{"formula": "tetragonal Nb4 Pt1", "sg": "I4/m", "xc": "DFT (LDA)", "N(E) within ~0.4 eV of E_F [states/eV per atom]": 0.891}